First-principles data

With RPBE, we obtain for germanium (Fd-3m) (stretched along [100] with all other stress components relaxed to a constant 2 GPa hydrostatic tension, stress and strain in excess of their hydrostatic values) a true tensile stress (at 15% tensile strain) of 9.22 GPa, a true tensile stress (at 17.5% tensile strain) of 10.1 GPa, a true tensile stress (at 20% tensile strain) of 10.9 GPa, a true tensile stress (at 22.5% tensile strain) of 11.4 GPa, a true tensile stress (at 25% tensile strain) of 11.7 GPa and a true tensile stress (at 27.5% tensile strain) of 11.8 GPa.

With PBEsol, we obtain for indium(III) phosphide (F-43m) (tensile loading in the [221] direction, uniaxial stress state) a true tensile stress (at 22.5% tensile strain) of 10.3 GPa.

Calculations on an ordered alloy with magnesium at a site fraction x = 1/16 on the silicon sublattice of elemental silicon (Fd-3m) (F-43m Si15Mg cell, zero net charge, [111] tensile loading, transverse and shear stresses relaxed) with PBEsol yield a true tensile stress (at 1% tensile strain) of 0.94 GPa, a true tensile stress (at 1.75% tensile strain) of 1.56 GPa and a true tensile stress (at 2.1% tensile strain) of 1.80 GPa.

With PBEsol, we obtain for an ordered alloy with silicon at a site fraction x = 1/8 on the arsenic sublattice of gallium(III) arsenide (F-43m) (F-43m Ga8As7Si cell, zero net charge, [111] tensile loading, transverse and shear stresses relaxed) a true tensile stress (at 1% tensile strain) of 1.03 GPa, a true tensile stress (at 2.5% tensile strain) of 2.60 GPa, a true tensile stress (at 5% tensile strain) of 5.20 GPa, a true tensile stress (at 7.5% tensile strain) of 7.66 GPa, a true tensile stress (at 10% tensile strain) of 9.90 GPa and a true tensile stress (at 12.5% tensile strain) of 11.7 GPa.

Calculations on aluminium nitride (P6_3mc) (B4 structure, stretched in the [0001] direction, other stresses relaxed to a constant 2 GPa hydrostatic tension, stress and strain as increments from the hydrostatic state) with RPBE yield a true tensile stress (at 14.3% tensile strain) of 33.1 GPa, a true tensile stress (at 15% tensile strain) of 32.9 GPa, a true tensile stress (at 16.2% tensile strain) of 32.0 GPa and a true tensile stress (at 17.5% tensile strain) of 29.9 GPa.

Calculations on molybdenum (Im-3m) (tensile loading in the [100] direction, uniaxial stress state) with RPBE yield a true tensile stress (at 1% tensile strain) of 3.58 GPa, a true tensile stress (at 2.5% tensile strain) of 8.64 GPa, a true tensile stress (at 5% tensile strain) of 16.0 GPa, a true tensile stress (at 7.5% tensile strain) of 21.7 GPa, a true tensile stress (at 10% tensile strain) of 25.8 GPa and a true tensile stress (at 11.2% tensile strain) of 26.9 GPa.

With r²SCAN, we obtain for silicon dioxide (P3_121) (trigonal α-quartz lattice, stretched along [0001], other strains unconstrained) a true tensile stress (at 27.5% tensile strain) of 41.0 GPa, a true tensile stress (at 30% tensile strain) of 46.4 GPa, a true tensile stress (at 32.5% tensile strain) of 52.0 GPa, a true tensile stress (at 35% tensile strain) of 57.6 GPa, a true tensile stress (at 37.5% tensile strain) of 63.1 GPa and a true tensile stress (at 40% tensile strain) of 68.4 GPa.